MnFe2 (space group C2/m), uniaxially strained by -2.25% along [100] / DFT (PBEsol) (remark: doubtful) / lattice constant a 4.175 angstrom / lattice constant b 2.444 angstrom / lattice constant c 6.015 angstrom / theoretical density 9.017 g cm⁻³ / average nearest-neighbor distance ⟨dNN⟩ 2.416 angstrom / shortest center-to-vertex distance in the Mn coordination polyhedron 2.419 angstrom
WMoO6 (space group P4mm) / DFT (PBE) / lattice constant a 5.331 angstrom / lattice constant c 4.065 angstrom / theoretical density 5.401 g cm⁻³ / average nearest-neighbor distance ⟨dNN⟩ 1.821 angstrom / shortest center-to-vertex distance in the Mo coordination polyhedron 1.714 angstrom / maximum first-shell bond length around molybdenum 1.905 angstrom
cubic perovskite PbZrO3, P = 12 GPa / DFT (PBE) / lattice constant a 4.096 angstrom / theoretical density 8.373 g cm⁻³ / average nearest-neighbor distance ⟨dNN⟩ 2.217 angstrom / shortest center-to-vertex distance in the Pb coordination polyhedron 2.896 angstrom / maximum first-shell bond length around lead 2.896 angstrom / (V − V0)/V0 -6.427 % [measured: PbZrO3 (cubic perovskite, Pm-3m) at ambient pressure: density 7.9826 g/cm³ (520 K, X-ray density from lattice constant); PbZrO3 (cubic perovskite, paraelectric, Pm-3m) at ambient pressure: a = 4.16 Å (523 K)]
Sr2NbSnO6 (space group P4/mmm) / DFT (PBE) / lattice constant a 4.105 angstrom / lattice constant c 8.273 angstrom / theoretical density 5.752 g cm⁻³ / average nearest-neighbor distance ⟨dNN⟩ 2.207 angstrom